* Ir0.492Cu0.508 [Fm-3m], disordered solid solution: r²SCAN mean nearest neighbour distances (Ir–Ir) 2.65 Å, mean nearest neighbour distances (Ir–Cu) 2.65 Å, mean nearest neighbour distances (Cu–Cu) 2.62 Å
* Cu2ZnSi0.125Ge0.875S4 [Pmn2_1], disordered solid solution: r²SCAN mean nearest neighbour distances (Si–S) 2.16 Å, mean nearest neighbour distances (Ge–S) 2.25 Å
* TaNb (Nb fraction 0.25) [Im-3m], disordered solid solution: r²SCAN mean nearest neighbour distances (Ta–Ta) 2.87 Å, mean nearest neighbour distances (Ta–Nb) 2.86 Å, mean nearest neighbour distances (Nb–Nb) 2.84 Å
* Hf0.619W0.381Se2 [P-3m1], random alloy: r²SCAN+rVV10 mean nearest neighbour distances (Hf–Se) 2.65 Å, mean nearest neighbour distances (W–Se) 2.59 Å
* MgTi0.5Ge0.5O3 [R-3], random alloy: r²SCAN mean nearest neighbour distances (Ti–O) 1.97 Å, mean nearest neighbour distances (Ge–O) 1.92 Å
* CaMn0.5Ti0.5O3 [Pnma], random alloy: r²SCAN+U mean nearest neighbour distances (Mn–O) 1.91 Å, mean nearest neighbour distances (Ti–O) 1.95 Å
* Ti0.256Zr0.744S2 [P-3m1], disordered solid solution: r²SCAN+rVV10 mean nearest neighbour distances (Ti–S) 2.45 Å, mean nearest neighbour distances (Zr–S) 2.56 Å
* Ge0.867Cr0.133Te [R3m], disordered solid solution: r²SCAN+rVV10 mean nearest neighbour distances (Ge–Te) 2.99 Å, mean nearest neighbour distances (Cr–Te) 2.90 Å
* Co2MnSi0.25Sn0.75 [Fm-3m], random alloy: r²SCAN mean nearest neighbour distances (Co–Si) 2.44 Å, mean nearest neighbour distances (Co–Sn) 2.57 Å
* Y0.35In0.65TaO4 [P2/c], disordered solid solution: r²SCAN mean nearest neighbour distances (Y–O) 2.27 Å, mean nearest neighbour distances (In–O) 2.18 Å
* Cu0.75Ag2.25PSe4 [Pmn2_1], disordered solid solution: r²SCAN mean nearest neighbour distances (Cu–Se) 2.44 Å, mean nearest neighbour distances (Ag–Se) 2.67 Å
* Ru0.5Re0.5 [P6_3/mmc], disordered solid solution: r²SCAN mean nearest neighbour distances (Ru–Ru) 2.70 Å, mean nearest neighbour distances (Ru–Re) 2.71 Å, mean nearest neighbour distances (Re–Re) 2.72 Å